{"compound": "methylated amorphous SiO2 as a model for SiOCH, with 2.8 Si–CH3 nm⁻² and 1.4 OH nm⁻²", "system": "reaction O-H* + Hf(OiPr)4 → O-Hf(OiPr)3* + iPrOH (Hf(OiPr)4 = tetraisopropoxohafnium), A = 1.45 nm², P = 10 Pa", "method": "transition-state theory on HSE06-D3(BJ)//r2SCAN+rVV10", "remark": "r2SCAN+rVV10 missed its lab check on sticking probabilities; one patch of a glass that a learned potential made; the slab may have a lower form", "log10 of the site-normalised net rate (s⁻¹) at 150 °C, parallel reactions not considered": 4.1, "log10 of the site-normalised net rate (s⁻¹) at 250 °C, parallel reactions not considered": 4.1, "log10 of the site-normalised net rate (s⁻¹) at 350 °C, parallel reactions not considered": 4.0, "log10 of the site-normalised net rate (s⁻¹) at 450 °C, parallel reactions not considered": 3.5}